First-principles data

| crystal | space group | theory | electron effective mass [mₑ] |
|---|---|---|---|
| Ca₃SiH₂ | Cmcm, orthorhombic | r2SCAN | 0.32 |
| Tl₂CdBr₈ | C2/m, monoclinic | r2SCAN+rVV10 | 0.41 |